Computed values

According to DFT-PBEsol, a H interstitial defect in 2H-aluminum nitride (charge state +1) has a d(H–N) to the closest N atom of 1.02 Å, a d(H–Al) to the closest Al atom of 1.96 Å and a H–Al distance (2nd to 4th nearest Al atoms) of 2.34 Å.